formula; space group; case; theory; result
La2FeAlO6; C2/m; +2% biaxial strain in the (001) plane; DFT (r2SCAN); "longest La–neighbour distance in the first coordination sphere 2.559 angstrom; relative change in the (001) interplanar spacing -1.251 %"
La4Ge2SSe; Cmmm; -; DFT (r2SCAN); longest La–neighbour distance in the first coordination sphere 3.110 angstrom